Simulation summary

Al5Ga3N7P (P3m1) | DFT (LDA) | average DOS within approximately ±0.4 eV of the Fermi level: 0.063 states/eV per atom
W8Ta2Hf (C2/m) | rev-vdW-DF2 | average DOS within approximately ±0.4 eV of the Fermi level: 0.526 states/eV per atom
CrWSi4C6 (P3m1), (0001)-plane biaxial strain: +2.4% | DFT-PBEsol | average DOS within approximately ±0.4 eV of the Fermi level: 0.251 states/eV per atom | near-EF spin polarization: 13.63 % | largest local spin magnetic moment μ_spin: 1.887 Bohr magnetons | half-trace of the in-plane stress tensor (compression negative): 11.19 GPa
Sn3HfS4Se2Te2 (Cm), (001)-plane biaxial strain: -2.4% | HSE06+D3(BJ) | average DOS within approximately ±0.4 eV of the Fermi level: 0.148 states/eV per atom